We ran GGA-PBEsol on orthorhombic BAlNSb (#25) (at 12 GPa) and found that its mean atomic volume is 13.0 Å³ per atom.
When monoclinic ordered Ta0.75Nb0.25NO (#8) ((001) in-plane biaxial strain of +1%) is calculated with MACE-MPA-0 (machine-learned potential), the mean atomic volume is 14.1 Å³ per atom.